Compound & Space group & Functional & Result & experiment \\
\hline
Cu2MoSe4 & Fmm2 & hybrid DFT (HSE06) & theoretical band-gap energy 1.56 eV & - \\
Pb2STe & No. 38 & hybrid DFT (HSE06) & theoretical band-gap energy 0.62 eV & - \\
AgBr7K2 & No. 139 & LAK & ΔHf -1.00 eV atom⁻¹ & - \\
manganese diboride & No. 191 & vdW-DF-cx+SOC & net magnetization 0.00 μB/atom & saturation moment per atom = 0.19 μB (per Mn atom, corrected for Mn3B4 impurity) \\